Computed values

According to r2SCAN + Landauer transport, F at the Σ3 (111) symmetric tilt boundary about [11̄0] in bcc Mo (interstitial dopant, areal concentration 1.45×10¹⁸ m⁻²) (remark: this method missed its lab check on pure metals' clean boundaries; may not be converged) has an increase in resistance-area product over the clean boundary of 0.039 fΩ m², a resistance-area product of 0.824 fΩ m², a mean electron reflection probability of 49.9 % and an areal Landauer conductance of 0.6058 ×10¹⁵ S/m².
At the scalar-relativistic LDA level, the He + Hf system (two neutral atoms in free space) (most stable electronic state found, E = 0 for the dissociated atoms) (remark: not checked against measurements; lacks spin-orbit coupling, which matters here) shows a V(r = 1.2 Å) of 8.067 eV, a V(r = 1.3 Å) of 4.924 eV, a V(r = 1.4 Å) of 2.942 eV, a V(r = 1.5 Å) of 1.722 eV, a V(r = 1.6 Å) of 0.994 eV and a V(r = 1.8 Å) of 0.342 eV.
According to r²SCAN, an O atom (bonded to 1 In, 1 Ga and 1 Zn; to 1 In, 2 Ga and 1 Zn without the defect; 3.22 Å from the defect) at interstitial H (charge +1; as a hydroxyl; nearest metals Zn at 2.4 Å, Ga at 2.5 Å, In at 2.7 Å, Zn at 2.8 Å and Ga at 3.1 Å) in amorphous In-Ga-Zn-O (In:Ga:Zn = 2:1:1) (remark: not checked against measurements; a learned potential made the glass; without the cell's charged background, about 0.2 eV higher per unit of positive charge; with the core hole its sign may differ) has an initial-state O 1s core-level binding energy shift relative to the O average in the defect-free film of -0.13 eV and a ΔEB(O 1s, initial state) with respect to the same site in the defect-free cell of 0.00 eV.
At the r2SCAN+rVV10 level, one Ru atom on free-standing monolayer 1H-WSe2 with one W vacancy (remark: not checked against measurements; the saddle is unconfirmed; leaving the opening costs more) shows an out-of-plane migration barrier through the layer, starting at the deepest site of 5.76 eV.
At the r²SCAN level, an O atom (bonded to 1 In, 1 Ga and 1 Zn; 2.87 Å from the defect) at an O vacancy holding two H (charge 0; as two H on metals; the missing O was bonded to 2 In and 1 Ga; nearest metals Ga at 1.9 Å, In at 2.3 Å, In at 2.3 Å, In at 3.5 Å and Zn at 4.0 Å) in low-density amorphous InGaZnO₄ (4.75 g/cm³) (remark: such values missed their lab check; a learned potential made the glass; the sign means little, as η is near 1) shows a NQCC C_Q for ¹⁷O of -4.75 MHz and a quadrupolar asymmetry parameter ηQ of 0.96.
According to r2SCAN ΔSCF on r2SCAN+rVV10 geometries, an N atom (bonded to 2 C and Hf, and to Hf of the surface; one of 2 alike) of intact adsorbed Hf(NMe2)4 on hydroxylated monoclinic HfO2(-111), with 2.3 terminal OH and 2.3 bridging OH per nm² (coverage 0.76 per nm²) (remark: its lab check passed, but had no case like this; at best metastable, as a reacted form is lower) has a N 1s BE (vs. E_vac of the adsorbate-free surface, one-point calibration to experiment) of 402.76 eV.
At the r2SCAN+rVV10 level, a vacuum-separated ZrO₂ (1̄11) slab containing 5 cation layers and constructed from the monoclinic structure (space group P21/c) (NH substituted for O on both faces, 4 per face per 44 Å² cell) (remark: not checked against measurements; sensitive to the arrangement of H; the k-mesh can miss a band edge) shows an ionisation energy (mean of both faces) of 4.84 eV, a mean of the top- and bottom-surface EAs of 1.25 eV and a calculated E_gap (counting any surface states) of 3.60 eV.
At the PW6B95-D3(BJ)//ωB97X-D3(BJ) level, the gas-phase silylation Ir(acac)(CO)2 + SiH4 → Ir(SiH3)(CO)2 + Hacac (Hacac: acetylacetone (enol), acac: acetylacetonate) (remark: not checked against measurements) shows a ΔHTS (298 K, singlet, step 2 of 2, vs. separated reactants) of 115.2 kJ/mol.
At the scalar-relativistic Hartree-Fock level, the Co + Pb system (two neutral atoms in free space) (lowest electronic state found, unrestricted calculation) (remark: unlike r2SCAN's) shows a 2M_S at R = 1.3 Å of 5, a 2M_S at R = 1.4 Å of 5, a 2M_S at R = 1.5 Å of 5 and a 2M_S at R = 1.6 Å of 5.
According to r2SCAN+rVV10, B4 ZnO with 2.08% S occupancy of the anion site (Zn₄₈O₄₇S supercell, zero stress) has an average Born effective charge of Zn perpendicular to the c axis of 2.09 e, a mean Z*∥(Zn), parallel to c of 2.14 e, an average Born effective charge of O perpendicular to the c axis of -2.10 e, a mean Z*∥(O), parallel to c of -2.15 e, an average Born effective charge of S perpendicular to the c axis of -1.47 e and a mean Z*∥(S), parallel to c of -1.62 e.
According to RPBE//rev-vdW-DF2, adsorbed H atom on F-precovered Ru(0001), F precoverage 9.8 × 10¹⁴ cm⁻² (cell cross-section 1.02 nm^2) (remark: the same calculation in rev-vdW-DF2 missed its lab check on clean surfaces) has a formation energy E_f with respect to gaseous H₂ of -0.24 eV and a ΔΔE_ads vs. clean surface (positive = weaker binding) of 0.23 eV.
At the r2SCAN+rVV10 level, wurtzite Al₀.₇₅Sc₀.₂₅N containing 16.7 at.% lanthanum relative to total cations ((0001) epitaxial film, -3% biaxial strain, alloy modeled by one Al₂₈Sc₁₂La₈N₄₈ SQS) shows a Bader charge of Al (average) of 2.48 e, a Bader charge of La (average) of 1.78 e, a Bader charge of Sc (average) of 1.87 e and a Bader charge of N (average) of -2.21 e.
According to DD-r2SCAN, the F_O–N_O complex in MgO (magnesia) (most stable configuration of each charge state) (remark: the pair may not be bound; not checked against measurements) has a defect relaxation volume in charge state +2 at EF = E_VBM of 7.6 Å³ and a relaxation volume ΔV_rel of the +2 charge state, Fermi energy at the conduction band edge of 28.3 Å³.
At the r²SCAN level, V_O near the orthorhombic Hf₀.₅Zr₀.₅O₂(100)/amorphous SiO₂ interface (0.7 Å into orthorhombic Hf₀.₅Zr₀.₅O₂ from interface 1, site bonded to 1 Hf + 1 Zr) (remark: one site in one model; shallow levels aren't counted) shows a stable charge state with the Fermi level at the VBM of orthorhombic Hf₀.₅Zr₀.₅O₂ of 2 e and a favored charge state at EF = EC of orthorhombic Hf₀.₅Zr₀.₅O₂ of 0.00 e.
According to GGA-PBEsol, wurtzite AlN with Zn on 25% of the cation sites and Ta on 12.5% of the cation sites (stress-free, one quasi-random Al30Zn12Ta6N48 cell, single domain) (remark: not checked against measurements) has a stiffness matrix element C11 of 298 GPa, a stiffness matrix element C12 of 131 GPa, a stiffness matrix element C13 of 112 GPa, a stiffness matrix element C33 of 260 GPa and a stiffness matrix element C44 of 81 GPa.
At the harmonic transition-state theory on r2SCAN+rVV10//rev-vdW-DF2 level, Nb(CH₃)Cl₂(a) → Nb(CH₃)Cl(a) + Cl(a) on the Si-terminated (101̄2) face of NbSi₂ (remark: the same calculation in rev-vdW-DF2 missed its lab check on barriers; the surface itself rearranges) shows a log10(k1/s⁻¹), forward step, T = 200 °C of 5.5, a log10(k1/s⁻¹), forward step, T = 300 °C of 6.9 and a log10(k1/s⁻¹), forward step, T = 400 °C of 7.8.
According to scalar-relativistic r2SCAN, the H + Ta system (two neutral atoms in free space) (lowest-lying electronic state obtained) has a HOMO level at 0.7 Å separation of -5.00 eV, a HOMO level at 0.8 Å separation of -4.87 eV, a HOMO level at 0.9 Å separation of -3.72 eV, a HOMO level at 1 Å separation of -3.67 eV, a HOMO level at 1.1 Å separation of -3.66 eV and a HOMO level at 1.2 Å separation of -3.68 eV.
At the r²SCAN level, an O atom (bonded to 3 Ga; 3.86 Å from the defect) at interstitial H (charge +1; as a hydroxyl; nearest metals Ga at 2.3 Å, Zn at 2.7 Å, In at 2.7 Å, Ga at 2.9 Å and In at 2.9 Å) in amorphous In-Ga-Zn-O (In:Ga:Zn = 1:3:2) (remark: not checked against measurements; a learned potential made the glass; without the cell's charged background, about 0.2 eV higher per unit of positive charge; with the core hole its sign may differ) shows an initial-state O 1s core-level binding energy shift relative to the O average in the defect-free film of 0.76 eV and a ΔEB(O 1s, initial state) with respect to the same site in the defect-free cell of 0.25 eV.
At the RPBE//rev-vdW-DF2 level, the reaction RhCl(PF3)* → Rh(PF3)* + Cl* on Rh(211) shows a barrier height from the adsorbed reactant to the transition state of 0.01 eV.
According to HSE06-D3(BJ)//r2SCAN+rVV10, the reaction Sn* + 4 F* + 2 CH4(g) → Sn vacancy + SnF2(CH3)2(g) + 2 HF(g) at a top Sn atom (originally bonded to 5 O and 1 F) on surface-fluorinated rutile-type SnO₂(110) with an areal F density of 9.3 nm⁻² (1.29 nm^2 surface supercell) (remark: r2SCAN+rVV10 missed its lab check on which materials etch; sensitive to the slab's thickness) has an overall reaction energy per removed atom of 6.51 eV.
At the transition-state theory on optB88-vdW//r2SCAN+rVV10 level, the reaction Ru(EtCp)2 → C14H17Ru* + H* (by C-H scission; Ru(EtCp)2 = bis(ethylcyclopentadienyl)ruthenium) at a full inhibitor layer of butanethiol (bound by BuSH → C4H9S* + ½ H2; 6.1 per nm²), less one molecule per cell, on clean (0001) surface of cobalt (surface cell area 1.47 nm², p = 10 Pa) (remark: not checked against measurements; an unconfirmed saddle; assumes that the H is carried off; with estimated vibrations) shows a common logarithm of the net per-site reaction rate in s⁻¹ at 150 °C, competition from other reactions ignored of -10.3, a common logarithm of the net per-site reaction rate in s⁻¹ at 250 °C, competition from other reactions ignored of -8.6 and a common logarithm of the net per-site reaction rate in s⁻¹ at 350 °C, competition from other reactions ignored of -7.4.
According to LAK on r2SCAN geometries, an In atom (neighbours O at 2.13, 2.13, 2.21, 2.21, 2.27 and 2.32 Å; nearest metal Ga at 3.04 Å; 3.41 Å from the defect) at an O vacancy (charge +1; the missing O was bonded to 1 In, 1 Ga and 1 Zn; nearest metals Ga at 1.9 Å, Zn at 2.0 Å, In at 2.6 Å, In at 3.1 Å and Ga at 3.4 Å) in amorphous In-Ga-Zn-O (In:Ga:Zn = 1:2:1) (remark: not checked against measurements; a learned potential made the glass; the isotropic part lacks core polarization; this form is never the stable one in HSE06) has a ¹¹⁵In isotropic hyperfine coupling constant of 54.0 MHz, a ¹¹⁵In hyperfine interaction along the principal axis of weakest coupling of 53.8 MHz, a second-strongest principal hyperfine coupling to the indium-115 nucleus of 54.1 MHz and a principal hyperfine parameter Aii of ¹¹⁵In (largest in magnitude) of 54.2 MHz.
At the ωB97X-D3(BJ) level, gaseous CaH2 (name: calcium dihydride) shows a harmonic normal-mode frequency no. 1 of 4 counted from the lowest of 76 1/cm, a harmonic normal-mode frequency no. 2 of 4 counted from the lowest of 77 1/cm, a harmonic normal-mode frequency no. 3 of 4 counted from the lowest of 1244 1/cm and a harmonic normal-mode frequency no. 4 of 4 counted from the lowest of 1335 1/cm.
According to r2SCAN+rVV10, the reaction SiH2(g) + H* → SiH3* (insertion in a surface bond) at a surface Sn atom next to Ge on H/Ge(001)-(2×1) (periodic surface cell, 2.56 nm²) (remark: not checked against measurements; no saddle was found) has an activation barrier from the start of the path of 0.00 eV.
According to CCSD(T)//ωB97X-D3(BJ), the gas-phase dissociation Ta(NtBu)H3 → Ta(NtBu)H2 + H (remark: not checked against measurements) has a BDE(0 K) of 3.43 eV.
According to PBE0-D3(BJ) on r2SCAN+rVV10 geometries, the reaction C=C + HF → C(F)-CH of one molecule with one C=C bond in hydrogen-containing amorphous carbon (36 at.% H, cell formula C₉₆H₅₄) (at one 1.34 Å bond picked for a low transition state, with the attacked C bonded to 3 C, and the double bond's other C to 1 H and 2 C at angles of 116° and 128° to the bond) (remark: not checked against measurements; the glass is a bond-switching model) has an energy of the pre-reaction complex relative to the gas-phase molecule and the bare glass of -0.32 eV.
At the optB88-vdW//rev-vdW-DF2 level, (CH₃)₃CNH₂* → CH₃C(CH₃)CH₃* + NH₂* on N/Ti-terminated TiN(100) (remark: not checked against measurements) shows an energy change of the surface reaction, each species adsorbed on its own of 0.31 eV.
According to a collision-limit estimate on PBE0-D3(BJ), the gas-phase reaction SiCl3(acac) → SiCl2(acac) + Cl (acac: acetylacetonato) (remark: not checked against measurements) has an upper bound on log10(k∞/s⁻¹) at 200 °C of -13.7, an upper bound on log10(k∞/s⁻¹) at 300 °C of -8.3 and an upper bound on log10(k∞/s⁻¹) at 400 °C of -4.6.
According to ωB97M(2)//PBE0-D3(BJ), the gas-phase reaction SnH3Cl → SnH2Cl + H has a bond dissociation enthalpy at 298 K of 313.9 kJ/mol.
At the r²SCAN level, Pt interstitial in a-TiN (relaxation started from the biggest holes in the network, averaged over sites) (remark: this method missed its lab check; a learned potential made the glass; other atoms move most in some hops; the glass settled further at some sites; single hops understate the barrier to diffusion) shows a lowest single-hop migration barrier of 1.75 eV and a solution energy at the saddle point of the lowest-barrier hop, relative to bulk Pt of 2.23 eV.
According to r²SCAN, an O atom (bonded to 3 In and 1 Ga at 1.85 to 2.57 Å) in In-Ga-O in the amorphous phase (In:Ga at. ratio 3:1) (undefected host, quenched structure no. 4) (remark: such values missed their lab check; a learned potential made the glass) has a NQCC C_Q for ¹⁷O of 2.47 MHz and a quadrupolar asymmetry parameter ηQ of 0.74.
According to BEEF-vdW on rev-vdW-DF2 geometries, an ordered monolayer of the phosphonic acid C10H6F17O3P (R-PO(OH)2 → RPO3* + H2, R = 1H,1H,2H,2H-perfluorodecyl) on bare Cu(111) (3.64 molecules per nm², 2 per cell) (remark: not checked against measurements) has a grafting energy per molecule from the vapour onto the ungrafted surface (favourable when negative) of -1.08 eV and a bare-substrate work function of 4.97 eV.